First-principles data

DFT-r2SCAN predicts that Ba5Au3 in C2/m has a density of states at the Fermi energy including spin-orbit interaction of 0.87 per eV per atom.
DFT-r2SCAN predicts that orthorhombic Ta5Cu in #65 has a density of states at the Fermi energy including spin-orbit interaction of 1.04 per eV per atom and a cohesive energy per atom with spin-orbit coupling (SOC) of 6.81 eV atom⁻¹.
DFT-r2SCAN gives orthorhombic Ca6Au5As in #71 a density of states at the Fermi energy including spin-orbit interaction of 0.43 per eV per atom.
DFT-r2SCAN predicts that monoclinic ordered ScIrGa1.5Al0.5 in #8 has a density of states at the Fermi energy including spin-orbit interaction of 0.55 per eV per atom.
DFT-r2SCAN gives tetragonal Sr2Pt4GeSb3 in #115 a density of states at the Fermi energy including spin-orbit interaction of 0.46 per eV per atom.
r2SCAN+rVV10 gives rhombohedral CaLaTeSe in #160 a density of states at the Fermi energy including spin-orbit interaction of 0.46 per eV per atom.
r2SCAN+rVV10 gives Rb3Tl2PaSe6 in C2/m a density of states at the Fermi energy including spin-orbit interaction of 0.26 per eV per atom.
DFT-r2SCAN predicts that cubic Sr2Au6Ga in #225 has a density of states at the Fermi energy including spin-orbit interaction of 0.29 per eV per atom.
DFT-r2SCAN gives monoclinic Y3Pt4Ge2 in #12 a density of states at the Fermi energy including spin-orbit interaction of 0.42 per eV per atom.
DFT-r2SCAN gives Eu3Sc2Sb3O14 in Cm a density of states at the Fermi energy including spin-orbit interaction of 0.66 per eV per atom.
DFT-r2SCAN predicts that orthorhombic Sr3Ag4Sn4 in #71 has a density of states at the Fermi energy including spin-orbit interaction of 0.41 per eV per atom.
DFT-r2SCAN predicts that tetragonal Ru2WAl in #123 has a density of states at the Fermi energy including spin-orbit interaction of 0.53 per eV per atom and a cohesive energy per atom with spin-orbit coupling (SOC) of 6.25 eV atom⁻¹.
DFT-r2SCAN gives hexagonal Mn2BiTe in #187 a density of states at the Fermi energy including spin-orbit interaction of 0.24 per eV per atom.
DFT-r2SCAN predicts that Pt3Cu2Ga in Cmmm has a density of states at the Fermi energy including spin-orbit interaction of 0.32 per eV per atom.
DFT-r2SCAN gives tetragonal Cu4Au5Ga in #123 a density of states at the Fermi energy including spin-orbit interaction of 0.29 per eV per atom.
DFT-r2SCAN predicts that La3Au4Zn4 in Immm has a density of states at the Fermi energy including spin-orbit interaction of 0.57 per eV per atom.
DFT-r2SCAN gives PdPtGe2 in P-3m1 a density of states at the Fermi energy including spin-orbit interaction of 0.44 per eV per atom.
DFT-r2SCAN gives UNbB4 in P6/mmm a density of states at the Fermi energy including spin-orbit interaction of 0.35 per eV per atom.
DFT-r2SCAN predicts that tetragonal Sr2NiAuN in #123 has a density of states at the Fermi energy including spin-orbit interaction of 0.46 per eV per atom.
DFT-r2SCAN predicts that monoclinic ordered W0.5Mo0.5Rh2 in #12 has a density of states at the Fermi energy including spin-orbit interaction of 1.01 per eV per atom.
DFT-r2SCAN predicts that RaAgO2 in P4/mmm has a density of states at the Fermi energy including spin-orbit interaction of 0.16 per eV per atom.
DFT-r2SCAN gives orthorhombic HfPd2Pt5 in #69 a density of states at the Fermi energy including spin-orbit interaction of 0.84 per eV per atom.
DFT-r2SCAN predicts that tetragonal Hf3Ni12Zn in #123 has a density of states at the Fermi energy including spin-orbit interaction of 0.27 per eV per atom and a cohesive energy per atom with spin-orbit coupling (SOC) of 5.04 eV atom⁻¹.
DFT-r2SCAN gives tetragonal BaPdAuAl2 in #129 a density of states at the Fermi energy including spin-orbit interaction of 0.44 per eV per atom.
r2SCAN+rVV10 gives MnCr2VTe6 in R3 a density of states at the Fermi energy including spin-orbit interaction of 0.49 per eV per atom.
r2SCAN+rVV10 gives monoclinic TiH2Te2 in #12 a density of states at the Fermi energy including spin-orbit interaction of 0.28 per eV per atom.
DFT-r2SCAN gives hexagonal Zr3Ti2Sb3 in #193 a density of states at the Fermi energy including spin-orbit interaction of 0.92 per eV per atom.
DFT-r2SCAN predicts that YCuSb2 in P4/nmm has a density of states at the Fermi energy including spin-orbit interaction of 0.29 per eV per atom.
DFT-r2SCAN gives monoclinic Ag5Ga4Sn in #12 a density of states at the Fermi energy including spin-orbit interaction of 0.32 per eV per atom.
DFT-r2SCAN gives tetragonal SrMgPt2Zn in #119 a density of states at the Fermi energy including spin-orbit interaction of 0.35 per eV per atom.
DFT-r2SCAN gives tetragonal Fe2NiPt in #119 a density of states at the Fermi energy including spin-orbit interaction of 0.73 per eV per atom and a cohesive energy per atom with spin-orbit coupling (SOC) of 4.92 eV atom⁻¹.
DFT-r2SCAN gives orthorhombic LaSn2 in #65 a density of states at the Fermi energy including spin-orbit interaction of 0.45 per eV per atom.